compound & symmetry & case & functional & remark & result \\
\hline
pristine Ru(0001) & - & reaction HfCp(NMe2)3 → Hf(C5H5)(NMe2)2* + NMe2* (HfCp(NMe2)3 = (cyclopentadienyl)tris(dimethylamido)hafnium) at a full inhibitor layer of ethanol (bound by EtOH → C2H5O* + ½ H2; 5.7 per nm²), less one molecule per cell,, cell footprint 1.57 nm², gas pressure set to 10 Pa & transition-state theory on rev-vdW-DF2//r2SCAN+rVV10 & not checked against measurements; an unconfirmed saddle; the inhibitors move aside, over an unknown barrier; with estimated vibrations & log10(k/s⁻¹) from the adsorbed state at 250 °C -5.9 \\
γ-TiAl(110) slab with one P-for-Al substitution 5.5 Å from its Al-terminated surface & - & (hkl) based on the 4-atom cell & BEEF-vdW on rescaled rev-vdW-DF2 geometries & the same calculation in rev-vdW-DF2 missed its lab check on pure metals & P-on-Al defect formation energy E_f (chemical potentials: gas-phase PH3 − 3/2 H2 for P, elemental solid for Al) -0.52 eV \\
rhombohedral germanium(II) telluride & - & Fe_Ge & DD-RSH-CAM & this method missed its lab check & single stable charge state of the dopant 0.00 e \\
anosovite-type tritantalum pentanitride & - & Si_Ta, 8f site, 6-fold N coordination, ⟨d⟩ = 2.09 Å & DD-RSH-CAM & a further charge may be stable; this method missed its lab check & q_max (stable charge states) 3 e; lowest stable charge state q -1 e \\
bare Cu(111) & - & Br atom (bonded to Al, and to 2 Cu of the surface) of intact adsorbed AlBr3, coverage 1.14 per nm² & r2SCAN+rVV10 & - & Br-Al bond distance 2.46 Å; shortest Br–Cu bond length to the surface 2.72 Å; distance from Br to the farthest surface Cu atom bonded to it 2.86 Å; height h above the top non-H atom of the adsorbate-free slab 2.4 Å \\
the gas-phase reaction Nb(NEt2)5 + H2O → Nb(NEt2)4(OH) + HNEt2 & - & - & transition-state theory on ωB97M(2)//PBE0-D3(BJ) & not checked against measurements; the barrier from the reactants' complex may be much higher & base-10 logarithm of the per-molecule reaction rate in s⁻¹ at 200 °C and p(co-reactant) = 100 Pa 0.7; base-10 logarithm of the per-molecule reaction rate in s⁻¹ at 300 °C and p(co-reactant) = 100 Pa 0.9; base-10 logarithm of the per-molecule reaction rate in s⁻¹ at 400 °C and p(co-reactant) = 100 Pa 1.1 \\
aluminium (Al) & Fm-3m & unsupported (111) film with a thickness of 2.3 nm, made, 10 atomic layers thick, [10-1] transport direction, T = 300 K & PBEsol on rescaled r2SCAN geometries & not checked against measurements & conductance per unit width in the ballistic limit (Fermi energy shifted by -0.2 eV) 35.2 G₀/nm; conductance per unit width in the ballistic limit (Fermi energy shifted by -0.1 eV) 35.8 G₀/nm; conductance per unit width in the ballistic limit (Fermi energy shifted by +0.1 eV) 34.4 G₀/nm; conductance per unit width in the ballistic limit (Fermi energy shifted by +0.2 eV) 36.9 G₀/nm \\
the gas-phase ion-pair formation e⁻ + TaCl2(OH) → TaCl2⁺ + OH⁻ + e⁻ & - & - & ωB97M-V//ωB97X-D3(BJ) & not checked against measurements; a ground state's spin is unsure; spin-contaminated & thermodynamic threshold energy at 0 K 11.57 eV \\
gaseous AsF5 & - & name: arsenic pentafluoride & ωB97X-D3(BJ) & - & zero-point energy EZP 0.371 eV; lowest harmonic vibrational frequency 129 cm-1; highest harmonic frequency 815 cm-1 \\
wet chemical oxidation of the Si-Ge bond in SiGe (cluster model Si(OH)3-GeH3) by aqueous H2O2 & - & 1 M etchant, +3 explicit H2O, multi-step oxidation & ωB97M-V/C-PCM//B3LYP-D4 & this method missed its lab check & reactant-complex free energy at 25 °C, referenced to the free reactants 16.3 kJ/mol; ΔG(INT) vs. separated reactants (adduct, 25 °C) 73.3 kJ/mol; Gibbs energy of the second transition state relative to the separated reactants (Ge-O forms, Si-Ge breaks, O-O breaks and 2 H transfers, 25 °C) 94.6 kJ/mol; free energy of the product complex with respect to the isolated reactants at 25 °C -456.2 kJ/mol \\
OH-terminated amorphous Al2O3 (7.2 OH nm⁻²) & - & O atom (in C2H4O; bonded to C, and to 2 Al of the surface) of reacted MeCHO (bonded to the surface, from which H2O came loose), surface concentration Γ = 0.90 nm⁻² & PBEsol ΔSCF on r2SCAN+rVV10 geometries & one small patch, and a learned potential made the glass; the surface is metastable, as it has a lower form; other products may be lower & O 1s BE (vs. E_vac of the adsorbate-free surface, one-point calibration to experiment) 537.02 eV; ΔBE(O 1s) vs. the substrate peak 0.98 eV \\
second transition state in the aqueous cleavage of the As-O bond of As(OH)2-OAs(OH)2 (a cluster model of the native oxide of a III-V compound of As) by OH⁻ & - & 3 further explicit waters, etchant at 1 mol/L, associative path; at this point: As-O breaks & B3LYP-D4/C-PCM & - & length of the As–O bond to the leaving group 3.055 Å; imaginary-mode frequency νi (magnitude) 44 cm-1 \\